Zn3Ge3P4Br4 (space group Imm2); GGA-PBE; computed band gap 0.00 eV
SrCa2MgSn2 (space group Pmn21); vdW-DF-cx; computed band gap 0.00 eV
Sn3Ge3Si6N16 (space group P1), -1.5% biaxial strain in the (010) plane; HSE06@PBE; computed band gap 4.14 eV
NbWSe4 (space group P-3m1); PBE+D3(BJ); computed band gap 0.00 eV